Calculated properties

Calculations on amorphous H42C23N20Si15 at 2.469 g/cm³ with r²SCAN with HSE06's shift (remark: a learned potential made the glass; this method failed a lab check: refractive index) yield a n at 633 nm of 1.988.

Calculations on a-H50B18N18Si14 (1.969 g/cc) with r²SCAN with HSE06's shift (remark: a learned potential made the glass; this method failed a lab check: refractive index) yield a n at 633 nm of 2.082.

Calculations on a-H50N18Si17C15 (1.943 g/cc) with r²SCAN with HSE06's shift (remark: a learned potential made the glass; this method failed a lab check: refractive index) yield a n at 633 nm of 1.863.

With r²SCAN with HSE06's shift, we obtain for a-B60H40 (1.626 g/cc) (remark: a learned potential made the glass; this method failed a lab check: refractive index) a n at 633 nm of 2.427.

With r²SCAN with HSE06's shift, we obtain for amorphous Si43C32N25 at 2.767 g/cm³ (remark: a learned potential made the glass; this method failed a lab check: refractive index) a n at 633 nm of 2.414.

With r²SCAN with HSE06's shift, we obtain for a-(Ga2O3)0.562(SiO2)0.438 (remark: a learned potential made the glass) a n at 633 nm of 1.756.

Calculations on amorphous B61H31N8 at 1.175 g/cm³ with r²SCAN with HSE06's shift (remark: a learned potential made the glass; this method failed a lab check: refractive index) yield a n at 633 nm of 2.021.

Calculations on a-(ZnO)0.68(SnO2)0.2(HfO2)0.12 with r²SCAN with HSE06's shift (remark: a learned potential made the glass) yield a n at 633 nm of 2.056.

Calculations on a-(ZnO)0.687(GeO2)0.287(Al2O3)0.026 with r²SCAN with HSE06's shift (remark: a learned potential made the glass) yield a n at 633 nm of 1.909.

Calculations on a-(ZnO)0.762(MgO)0.18(Al2O3)0.058 with r²SCAN with HSE06's shift (remark: a learned potential made the glass) yield a n at 633 nm of 1.929.

Calculations on a-B45N45H10 (2.559 g/cc) with r²SCAN with HSE06's shift (remark: a learned potential made the glass; this method failed a lab check: refractive index) yield a n at 633 nm of 2.141.

Calculations on amorphous C50B40Si10 at 2.527 g/cm³ with r²SCAN with HSE06's shift (remark: a learned potential made the glass; this method failed a lab check: refractive index) yield a n at 633 nm of 3.095.

Calculations on a-(ZnO)0.73(WO3)0.2(SiO2)0.07 with r²SCAN with HSE06's shift (remark: a learned potential made the glass) yield a n at 633 nm of 1.963.

With r²SCAN with HSE06's shift, we obtain for a-(SnO2)0.81(In2O3)0.19 (remark: a learned potential made the glass) a n at 633 nm of 2.096.

With r²SCAN with HSE06's shift, we obtain for a-B59N41 (at.%, 2.335 g/cc) (remark: a learned potential made the glass; this method failed a lab check: refractive index) a n at 633 nm of 2.440.

Calculations on a-(ZnO)0.769(WO3)0.205(Ga2O3)0.026 with r²SCAN with HSE06's shift (remark: a learned potential made the glass) yield a n at 633 nm of 1.975.

Calculations on a-Ga2O3–In2O3–ZnO (74.3 mol% Ga2O3, 9.2 mol% In2O3, 16.5 mol% ZnO) with r²SCAN with HSE06's shift (remark: a learned potential made the glass) yield a n at 633 nm of 1.916.

Calculations on a-Si21B25C40N14 (at.%, 2.907 g/cc) with r²SCAN with HSE06's shift (remark: a learned potential made the glass; this method failed a lab check: refractive index) yield a n at 633 nm of 2.777.

Calculations on amorphous H32N31Si30B7 at 2.419 g/cm³ with r²SCAN with HSE06's shift (remark: a learned potential made the glass; this method failed a lab check: refractive index) yield a n at 633 nm of 2.124.

With r²SCAN with HSE06's shift, we obtain for amorphous Zn67Ga20In7Sn6 oxide (remark: a learned potential made the glass) a n at 633 nm of 2.025.

Calculations on amorphous B48N39C13 at 3.109 g/cm³ with r²SCAN with HSE06's shift (remark: a learned potential made the glass; this method failed a lab check: refractive index) yield a n at 633 nm of 2.447.

Calculations on a-(ZnO)0.671(In2O3)0.168(SnO2)0.132(Al2O3)0.03 with r²SCAN with HSE06's shift (remark: a learned potential made the glass) yield a n at 633 nm of 2.078.

With r²SCAN with HSE06's shift, we obtain for amorphous Zn51Ge30Si19 oxide (remark: a learned potential made the glass) a n at 633 nm of 1.780.

Calculations on a-(ZnO)0.635(WO3)0.212(In2O3)0.058(SiO2)0.095 with r²SCAN with HSE06's shift (remark: a learned potential made the glass) yield a n at 633 nm of 1.929.

With r²SCAN with HSE06's shift, we obtain for a-B46C8N46 (at.%, 3.017 g/cc) (remark: a learned potential made the glass; this method failed a lab check: refractive index) a n at 633 nm of 2.269.

With r²SCAN with HSE06's shift, we obtain for a-(ZnO)0.77(GeO2)0.13(SiO2)0.1 (remark: a learned potential made the glass) a n at 633 nm of 1.916.

With r²SCAN with HSE06's shift, we obtain for a-Si40N35H25 (2.355 g/cc) (remark: a learned potential made the glass; this method failed a lab check: refractive index) a n at 633 nm of 2.206.

With r²SCAN with HSE06's shift, we obtain for a-Si30N14O10H46 (at.%, 1.978 g/cc) (remark: a learned potential made the glass; this method failed a lab check: refractive index) a n at 633 nm of 1.861.

Calculations on amorphous Zn60Ge26Al14 oxide with r²SCAN with HSE06's shift (remark: a learned potential made the glass) yield a n at 633 nm of 1.871.

Calculations on amorphous H48Si24C17N11 at 2.296 g/cm³ with r²SCAN with HSE06's shift (remark: a learned potential made the glass; this method failed a lab check: refractive index) yield a n at 633 nm of 2.144.

Calculations on amorphous Zn69In31 oxide with r²SCAN with HSE06's shift (remark: a learned potential made the glass) yield a n at 633 nm of 2.168.

With r²SCAN with HSE06's shift, we obtain for amorphous N55Si30B15 at 2.791 g/cm³ (remark: a learned potential made the glass; this method failed a lab check: refractive index) a n at 633 nm of 2.038.